First-principles data

1. trigonal Hf2Ta2CN3 (space group No. 164): r²SCAN formation energy -1.40 eV/atom